amorphous gallium-zinc oxide (2:1 Ga:Zn), Ga atom (bonded to 4 O; 3.54 Å from the defect) at an O vacancy (charge +2; the missing O was bonded to 3 Ga; nearest metals Ga at 2.5 Å, Ga at 3.3 Å, Zn at 3.3 Å, Zn at 3.4 Å and Ga at 3.5 Å)
functional: r2SCAN
remark: such values missed their lab check; a learned potential made the glass; includes a lasting rearrangement of the glass
⁷¹Ga quadrupolar coupling constant C_Q: -20.2 MHz
asymmetry parameter of the nuclear quadrupole interaction: 0.09

amorphous indium-gallium oxide (2:1 In:Ga), O atom (bonded to 2 In and 1 Ga; 2.38 Å from the defect) at interstitial H (charge -1; as a hydroxyl; nearest metals Ga at 2.4 Å, In at 2.7 Å, In at 2.8 Å, Ga at 2.8 Å and In at 3.0 Å)
functional: r2SCAN
remark: not checked against measurements; a learned potential made the glass; it may ionize in a larger cell; metals trap two of the electrons, and in HSE06 such forms are almost never as stable as charge +1; without the cell's charged background, about 0.2 eV higher per unit of positive charge; with the core hole its sign may differ
initial-state chemical shift of the O 1s binding energy from its mean in the defect-free film: -0.03 eV
O 1s binding energy shift without final-state effects, relative to the same atom in the absence of the defect: 0.18 eV

α-cristobalite SiO2(101) with 4.9 single silanols per nm², C atom (in C6H18ClInSbSi2; bonded to 3 H and Si; one of 6 alike) of the adsorbed product of the step O-InCl2* + Sb(SiMe3)3 → O-InCl(Sb(SiMe3)2)* + SiMe3Cl (earlier: InCl3 monomer binds at O-H and loses Cl as HCl), coverage 0.61 per nm²
functional: r2SCAN ΔSCF on r2SCAN+rVV10 geometries
remark: not checked against measurements; the product may have lower forms
initial-state part of the C 1s shift (relative to C bonded to 3 H and Si in gaseous Sb(SiMe3)3): 0.71 eV

single Co adatom on Cr-substituted Cu(111) (Cr in 1/4 of the top layer)
functional: PBEsol
remark: functionals disagree on its spin; the added element's arrangement is assumed
adatom–Cu bond length (shortest) at the lowest-barrier diffusion transition state: 2.27 Å
adatom height at the transition state of the easiest hop, relative to the clean surface's outermost atom: 1.54 Å
Bader charge at the saddle point for the most favorable hop: 0.04 e
abs(ms) of the adatom from Hirshfeld partitioning, saddle point of the lowest-barrier hop: 1.78 μ_B